Crystal & Space group & Method & Result \\
\hline
CoNiCu$_2$ & C2/m, monoclinic & EAM (force field) & Voigt–Reuss–Hill shear modulus 63.22 GPa; aggregate Young's modulus Y (VRH) 164.1 GPa; ω$_{max}$(Γ) of the simulation cell 299.1 1/cm; mixing enthalpy with respect to Pmma NiCu and Pmma CoCu 0.586 meV/atom; Voigt-Reuss-Hill Poisson ratio ν$_{VRH}$ 0.298; polycrystalline P-wave velocity 4.985 km/s \\
Nb$_8$B$_3$C & C2/m, monoclinic & MACE-MPA-0 (machine-learned potential) & Voigt–Reuss–Hill shear modulus 46.89 GPa; aggregate Young's modulus Y (VRH) 131.2 GPa; ω$_{max}$(Γ) of the simulation cell 577.1 1/cm; mixing enthalpy with respect to Pnnm Nb$_2$C and Pnnm Nb$_2$B -2.385 meV/atom; Voigt-Reuss-Hill Poisson ratio ν$_{VRH}$ 0.399; polycrystalline P-wave velocity 6.081 km/s \\
AgCuAl$_2$Se$_4$ & I$\bar{4}$2m, tetragonal & PET-OMat-S (machine-learned potential) & Voigt–Reuss–Hill shear modulus 21.74 GPa; aggregate Young's modulus Y (VRH) 58.04 GPa; C$_{11}$ 76.72 GPa; C$_{12}$ 51.68 GPa; C$_{13}$ 48.12 GPa; C$_{33}$ 78.86 GPa \\
Pt$_5$Cu & C2/m, monoclinic & MEAM (force field) & Voigt–Reuss–Hill shear modulus 60.39 GPa; aggregate Young's modulus Y (VRH) 167.8 GPa; Voigt-Reuss-Hill Poisson ratio ν$_{VRH}$ 0.390; polycrystalline P-wave velocity 4.120 km/s; v$_t$ (polycrystal) 1.753 km/s; elastic Debye temperature θ$_D$ 241.2 K \\
ZrPtNi$_4$ & F$\bar{4}$3m, cubic & SevenNet-l3i5 (machine-learned potential) & Voigt–Reuss–Hill shear modulus 73.34 GPa; aggregate Young's modulus Y (VRH) 196.8 GPa; C$_{11}$ 294.0 GPa; C$_{12}$ 164.5 GPa; C$_{44}$ 79.69 GPa; Voigt-Reuss-Hill Poisson ratio ν$_{VRH}$ 0.342 \\
AlVO$_4$ & C2/m, monoclinic & PET-MAD-S 1.6 (machine-learned potential) & Voigt–Reuss–Hill shear modulus 82.76 GPa; aggregate Young's modulus Y (VRH) 212.2 GPa; Voigt-Reuss-Hill Poisson ratio ν$_{VRH}$ 0.282; polycrystalline P-wave velocity 8.591 km/s; v$_t$ (polycrystal) 4.733 km/s; elastic Debye temperature θ$_D$ 714.2 K \\
TaMoRhCo & Fmmm, orthorhombic & PET-OMat-S (machine-learned potential) & Voigt–Reuss–Hill shear modulus 66.66 GPa; aggregate Young's modulus Y (VRH) 182.9 GPa; ω$_{max}$(Γ) of the simulation cell 246.3 1/cm; mixing enthalpy with respect to Pmmm Mo$_2$RhCo and Pmmm Ta$_2$RhCo -10.5 meV/atom; Voigt-Reuss-Hill Poisson ratio ν$_{VRH}$ 0.372; polycrystalline P-wave velocity 5.099 km/s \\
PdCu$_3$Ga$_3$ & P6$_3$/m, hexagonal & PET-OMAD-S (machine-learned potential) & Voigt–Reuss–Hill shear modulus 34.64 GPa; aggregate Young's modulus Y (VRH) 94.58 GPa; C$_{11}$ 143.2 GPa; C$_{12}$ 90.28 GPa; C$_{13}$ 102.3 GPa; C$_{33}$ 192.8 GPa \\
ordered CdS$_{0.75}$Se$_{0.25}$ & Pmmm, orthorhombic & r2SCAN & Voigt–Reuss–Hill shear modulus 37.46 GPa; aggregate Young's modulus Y (VRH) 97.17 GPa; Voigt-Reuss-Hill Poisson ratio ν$_{VRH}$ 0.297; polycrystalline P-wave velocity 4.585 km/s; v$_t$ (polycrystal) 2.464 km/s; elastic Debye temperature θ$_D$ 296.8 K \\
ZrSnS$_4$ & Imma, orthorhombic & MACE-MPA-0 (machine-learned potential) & Voigt–Reuss–Hill shear modulus 22.74 GPa; aggregate Young's modulus Y (VRH) 57.27 GPa; Voigt-Reuss-Hill Poisson ratio ν$_{VRH}$ 0.259; polycrystalline P-wave velocity 4.258 km/s; v$_t$ (polycrystal) 2.428 km/s; elastic Debye temperature θ$_D$ 277.5 K \\
La$_4$Bi$_2$AsN$_2$ & C2/m, monoclinic & PET-OMat-S (machine-learned potential) & Voigt–Reuss–Hill shear modulus 16.64 GPa; aggregate Young's modulus Y (VRH) 42.96 GPa; Voigt-Reuss-Hill Poisson ratio ν$_{VRH}$ 0.291; polycrystalline P-wave velocity 2.998 km/s; v$_t$ (polycrystal) 1.628 km/s; elastic Debye temperature θ$_D$ 171.0 K \\
LiMgInO$_3$ & Imm2, orthorhombic & PBEsol & Voigt–Reuss–Hill shear modulus 82.59 GPa; aggregate Young's modulus Y (VRH) 205.3 GPa; Voigt-Reuss-Hill Poisson ratio ν$_{VRH}$ 0.243; polycrystalline P-wave velocity 6.816 km/s; v$_t$ (polycrystal) 3.970 km/s \\
Ni3Pt5Si4 & I-42m & PET-OMat-S (machine-learned potential) & Voigt–Reuss–Hill shear modulus 45.45 GPa; aggregate Young's modulus Y (VRH) 126.0 GPa; ω$_{max}$(Γ) of the simulation cell 418.3 1/cm; Voigt-Reuss-Hill Poisson ratio ν$_{VRH}$ 0.386; polycrystalline P-wave velocity 4.525 km/s; v$_t$ (polycrystal) 1.948 km/s \\
Ba$_2$AuO$_2$F & R$\bar{3}$m, rhombohedral & SevenNet-0+D3(BJ) (machine-learned potential) & Voigt–Reuss–Hill shear modulus 8.36 GPa; aggregate Young's modulus Y (VRH) 23.69 GPa; C$_{11}$ 69.40 GPa; C$_{12}$ 55.07 GPa; C$_{13}$ 38.53 GPa; C$_{33}$ 47.26 GPa \\
CsRbTe$_3$ & Cmc2$_1$, orthorhombic & PBEsol & Voigt–Reuss–Hill shear modulus 9.15 GPa; aggregate Young's modulus Y (VRH) 23.00 GPa; Voigt-Reuss-Hill Poisson ratio ν$_{VRH}$ 0.257; polycrystalline P-wave velocity 2.393 km/s; v$_t$ (polycrystal) 1.368 km/s \\
Cs$_2$MgFeH$_6$ & P$\bar{3}$m1, trigonal & PET-OMat-S (machine-learned potential) & Voigt–Reuss–Hill shear modulus 8.04 GPa; aggregate Young's modulus Y (VRH) 21.12 GPa; C$_{11}$ 38.64 GPa; C$_{12}$ 12.33 GPa; C$_{13}$ -6.89 GPa; C$_{33}$ 102.7 GPa \\
Co$_3$PdNi$_2$ & P$\bar{6}$m2, hexagonal & PET-OMat-S (machine-learned potential) & Voigt–Reuss–Hill shear modulus 82.85 GPa; aggregate Young's modulus Y (VRH) 215.3 GPa; C$_{11}$ 307.7 GPa; C$_{12}$ 137.5 GPa; C$_{13}$ 99.83 GPa; C$_{33}$ 320.2 GPa \\
Co$_4$ZnGa$_3$ & R$\bar{3}$m, rhombohedral & PET-OMat-S (machine-learned potential) & Voigt–Reuss–Hill shear modulus 80.05 GPa; aggregate Young's modulus Y (VRH) 207.8 GPa; C$_{11}$ 299.4 GPa; C$_{12}$ 118.9 GPa; C$_{13}$ 96.73 GPa; C$_{33}$ 321.4 GPa \\
NbV2Ga2 & C2/m & PET-OMat-S (machine-learned potential) & Voigt–Reuss–Hill shear modulus 61.63 GPa; aggregate Young's modulus Y (VRH) 162.1 GPa; Voigt-Reuss-Hill Poisson ratio ν$_{VRH}$ 0.315; polycrystalline P-wave velocity 5.589 km/s; v$_t$ (polycrystal) 2.905 km/s; elastic Debye temperature θ$_D$ 390.8 K \\
Na$_2$BeGeCl$_6$ & R3, rhombohedral & PBEsol & Voigt–Reuss–Hill shear modulus 6.37 GPa; aggregate Young's modulus Y (VRH) 16.84 GPa; C$_{11}$ 28.48 GPa; C$_{12}$ 13.14 GPa; C$_{13}$ 11.19 GPa; C$_{33}$ 17.91 GPa \\
NbPt$_3$Al$_2$ & P4/mmm, tetragonal & MACE-MPA-0 (machine-learned potential) & Voigt–Reuss–Hill shear modulus 72.67 GPa; aggregate Young's modulus Y (VRH) 195.2 GPa; C$_{11}$ 279.3 GPa; C$_{12}$ 158.6 GPa; C$_{13}$ 178.3 GPa; C$_{33}$ 272.6 GPa \\
Al5P2Sb3 & Imm2 & MACE-MPA-0 (machine-learned potential) & Voigt–Reuss–Hill shear modulus 30.34 GPa; aggregate Young's modulus Y (VRH) 78.96 GPa; Voigt-Reuss-Hill Poisson ratio ν$_{VRH}$ 0.301; theoretical Vickers hardness (H$_v$, empirical model) 4.582 GPa; polycrystalline P-wave velocity 5.418 km/s; v$_t$ (polycrystal) 2.890 km/s \\
Y$_5$Sc$_3$C$_2$N$_2$S$_4$ & Cm, monoclinic & PET-OMat-S (machine-learned potential) & Voigt–Reuss–Hill shear modulus 78.74 GPa; aggregate Young's modulus Y (VRH) 192.0 GPa; ω$_{max}$(Γ) of the simulation cell 506.6 1/cm; mixing enthalpy with respect to P2/m Y$_4$CNS$_2$ and P2/m Sc$_4$CNS$_2$ 29.15 meV/atom; Voigt-Reuss-Hill Poisson ratio ν$_{VRH}$ 0.219; polycrystalline P-wave velocity 6.889 km/s \\
HfTi$_3$Mn$_3$Ir & Pmmm, orthorhombic & SevenNet-0 (machine-learned potential) & Voigt–Reuss–Hill shear modulus 51.81 GPa; aggregate Young's modulus Y (VRH) 142.4 GPa; ω$_{max}$(Γ) of the simulation cell 290.8 1/cm; mixing enthalpy with respect to Pmmm Hf$_4$Mn$_3$Ir and Pmmm Ti$_4$Mn$_3$Ir 41.00 meV/atom; Voigt-Reuss-Hill Poisson ratio ν$_{VRH}$ 0.374; polycrystalline P-wave velocity 5.101 km/s \\